r2SCAN meta-GGA predicts that NbGe2 on Si(110) has an interfacial energy σ of 0.953 J/m2.

r2SCAN meta-GGA predicts that the HfB<sub>2</sub>–InAlAs<sub>2</sub>(001) interface has an interfacial energy σ of 2.05 J/m2.